First-principles data

| formula | symmetry | case | theory | result |
|---|---|---|---|---|
| MgZnTe2 | I-42d | Li on Mg's site | r²SCAN+rVV10 with HSE06 band edges | transition level ε(-1/0) measured from the VBM 0.11 eV; transition level ε(-1/0) measured down from the CBM 2.68 eV |
| O3-NaTiS2 | R-3m | (10-11) surface, ending in half a plane of Na over S | DFT-r2SCAN | directionally averaged tensile surface stress 0.8 N/m |
| Ag3Co(CN)6 | P-31m | (0001) surface, ending in half a plane of Ag over 3 N | DFT-r2SCAN | occupied surface-state energy relative to the VBM 0.15 eV; directionally averaged tensile surface stress -0.6 N/m |
| HfSe2.25S0.75 | P2_1/m | randomly mixed alloy | DFT-HSE06 | calculated band-gap energy 1.21 eV |